Computed values

According to PBEsol, the band of the rock of SiH2 bonded to two Si (one mode per cell) at the reacting site before the step Cl* + H* → HCl(g) (with one atom from each of two neighbouring top atoms that aren't dimerised (SiH-Cl and SiH-H); each site atom also has an outer H) on otherwise H-covered Si(001)-2×1 (2.4 nm² cell) (remark: not checked against measurements; less sure, as it couples to atoms that were held; rough, from few k-points) has an in-plane infrared intensity I_x + I_y per cell of 15 km/mol. According to r2SCAN, an In atom (bonded to 5 O; 2.69 Å from the defect) at interstitial H (charge +1; as a hydroxyl; nearest metals Zn at 2.4 Å, Ga at 2.5 Å, In at 2.7 Å, Zn at 2.8 Å and Ga at 3.1 Å) in amorphous In-Ga-Zn oxide (In:Ga:Zn = 2:1:1) (remark: such values missed their lab check, which had only other elements; a learned potential made the glass) has a ¹¹⁵In NMR quadrupolar coupling parameter C_Q of -473 MHz and an EFG asymmetry parameter η of 0.51. At the ωB97M-V/C-PCM//B3LYP-D4 level, the Si–H bond-breaking reaction of the model silicon cluster SiH2(SiH3)-H with HF2⁻ in water (3 further explicit waters, etchant at 1 mol/L, associative path) (remark: this method missed its lab check) shows a largest free energy barrier at 25 °C measured from the reactants or any preceding minimum of 75.9 kJ mol⁻¹ and a log10 of the Eyring rate constant per bond (s⁻¹) at 25 °C and 1 M etchant of -0.5. At the ωB97M-V/SMD//B3LYP-D4 level, F⁻-induced Si–Si bond scission in the silicon model cluster Si(SiH3)2(OH)–SiH3 in water (3 further explicit waters, etchant at 1 mol/L, associative path) (remark: this method missed its lab check; the change with temperature is unreliable) shows a largest free energy barrier at 80 °C measured from the reactants or any preceding minimum of 78.0 kJ mol⁻¹ and a log10 of the Eyring rate constant per bond (s⁻¹) at 80 °C and 1 M etchant of 1.3.